DD-RSH-CAM predicts that Si on O's site in rhombohedral BaTiO3 in R3m (remark: this charge state isn't settled) has a shortest Si–O bond length, q = 0 of 1.72 Å, a distance of the Si atom from the lattice site, charge 0 of 0.47 Å, a shortest Si–Ti bond length, q = -2 of 2.24 Å and a distance of the Si atom from the lattice site, charge -2 of 0.08 Å. hybrid DFT (HSE06) predicts that interstitial Si in monoclinic HfO2 in P21/c has a shortest Si–O bond length, q = -2 of 1.84 Å.